Formula  System  Theory  Remark  Height z (z = 0 at the top heavy atom of the adsorbate-free surface) [Å]
α-cristobalite SiO2 (101) with silanol number α_OH = 4.9 nm⁻² (single silanols)  Cl atom (bonded to Nb; Cl-Nb 2.36 Å; one of 4 alike) of intact adsorbed NbCl5, θ = 0.61 nm⁻²  r2SCAN+rVV10  -  2.0
hydroxylated monoclinic HfO2(-111), with 2.3 terminal OH and 2.3 bridging OH per nm²  F atom (in F5W; bonded to W, and to Hf of the surface; F-W 2.10 Å, F-surface Hf 2.13 Å; one of 2 alike) of the adsorbed product of the step O-H* + WF6 → O-WF5* + HF, coverage 0.76 per nm²  r2SCAN+rVV10  the product may have lower forms  0.3